Calculated properties

Task: estimate the r2SCAN result for RbNaSi2H6 (space group Cm).
Answer: energy above competing phases 19 meV/atom